At the WC level, Al3As2Sb (Imm2) shows a V/N of 25.3 Å3/atom.